DFT results

r²SCAN gives oxygen vacancy (V_O) close to the interface between amorphous La2O3 and amorphous SiO2 (3.3 Å into the amorphous SiO2 from interface 2, at a site bonded to 2 Si) (remark: one site in one model; a nearby site is lower; a lower state of another sort isn't counted; the same calculation in HSE06 missed its lab check) a (+2/0) charge transition level above the VBM of amorphous La2O3 of 0.43 eV.

TASK predicts that an O vacancy near the interface of amorphous La2O3 on amorphous HfO2 (1.3 Å into the amorphous HfO2 from interface 1, at a site bonded to 3 Hf + 1 La) (remark: one site in one model; the defect moves or rebonds away from this site; a lower structure may be missing; the same calculation in HSE06 missed its lab check) has a (+2/0) charge transition level above the VBM of amorphous La2O3 of 3.69 eV.